1. RbPbBi (space group Pnma): r²SCAN atomic volume 43.9 Å^3/atom
2. LaPd6Si3 (space group P-6m2): r²SCAN atomic volume 16.4 Å^3/atom
3. BaMgSn2Se6 (space group P-31m): r²SCAN atomic volume 30.6 Å^3/atom
4. ScSi3N5 (space group Pnma): r²SCAN atomic volume 11.1 Å^3/atom
5. AgSbTe3 (space group R-3m): r2SCAN+rVV10 atomic volume 28.9 Å^3/atom
6. TiMo6S8 (space group R-3): r²SCAN atomic volume 17.6 Å^3/atom
7. Zn2O(CN2) (space group P-4m2): r2SCAN+rVV10 atomic volume 12.3 Å^3/atom
8. W2FeAl2Si4 (space group I4/mmm): r²SCAN atomic volume 13.3 Å^3/atom
9. FeHf2ZrN5 (space group C2/m): r²SCAN atomic volume 12.7 Å^3/atom
10. La3Rh2Pt (space group P63/mmc): r²SCAN atomic volume 25.4 Å^3/atom
11. MnFe3F12 (space group C2/c): r2SCAN+U atomic volume 12.6 Å^3/atom
12. K2BaTe2 (space group Cmc21): r2SCAN+rVV10 atomic volume 39.3 Å^3/atom
13. ZnMoN2 (space group P63mc): r²SCAN atomic volume 10.5 Å^3/atom
14. AgHg2Si2F13 (space group P-1): HSEsol atomic volume 15.2 Å^3/atom
15. Ge3WN4 (space group P63/mmc): r²SCAN atomic volume 14.7 Å^3/atom
16. HfNb2O7 (space group I4mm): r2SCAN+rVV10 atomic volume 12.8 Å^3/atom
17. Mg2O (space group P-3m1): r²SCAN atomic volume 13.4 Å^3/atom
18. Mg2NiP2 (space group P3): r2SCAN+rVV10 atomic volume 17.5 Å^3/atom
19. Ba3Ca5Si4 (space group Pm): r²SCAN atomic volume 31.8 Å^3/atom
20. In8C (space group P42/mcm): r²SCAN atomic volume 25.4 Å^3/atom
21. V11Mn8Al5 (space group C2/m): r²SCAN atomic volume 13.7 Å^3/atom
22. Sc2ZrO5 (space group Cmcm): r²SCAN atomic volume 13.5 Å^3/atom
23. Ag2Ge2RuS5 (space group P1): r2SCAN+rVV10 atomic volume 19.9 Å^3/atom
24. Gd3Ni2Pb (space group Pnma): r²SCAN atomic volume 24.7 Å^3/atom